First-principles data

[DFT (PBEsol)] polar orthorhombic (Pca21) HfO2 with Sn on 3.12% of the cation sites, zero pressure, single Hf31SnO64 SQS realization, uniform (no nucleation or domain walls) switching via Pbcm with through-plane O displacement past the cations (remark: not checked against measurements): polarisation switching barrier = 169.7 meV per formula unit, reaction energy of polarization switching, E_final − E_initial, without dopant rearrangement = 0.1 meV per formula unit, spontaneous polarisation along c, taken as half the switched charge = 68.4 μC/cm²
[ωB97M-V/SMD//B3LYP-D4 with no outer waters] aqueous species WO(O2)2(OH)(H2O)⁻, distorted pentagonal bipyramidal, singlet, ligand bound by 4 O; ligand, in any protonation state: peroxide: lowest Wiberg bond order from W to the ligand's O = 0.65, highest Wiberg bond order from W to the ligand's O = 0.68, W–O(oxo) Wiberg bond order = 1.72, WBI of the W–O(hydroxide) bond = 0.69, WBI for the W–O_water bond = 0.15
[ωB97X-D3(BJ)] gaseous TaCl4(OH)⁺, doublet, cation of: tetrachloro(hydroxo)tantalum: largest Cl–Ta–O bond angle = 154 deg
[HSE06 (partly with r2SCAN force constants) + T-matrix and Boltzmann transport] 4H-silicon carbide, fluorine interstitial (F(i)), polytype 4H, defect charge -1, defect conc. 1E20/cm3, excl. free-carrier scattering, directional avg. (remark: the same calculation in r2SCAN missed its lab check on dopants that give free carriers; the defect's scattering is probably a little low; from a small supercell, whose images affect the defect strongly): κ_lat at room temperature with defect-induced IFC changes alone (defect mass set to zero) = 363 W/m-K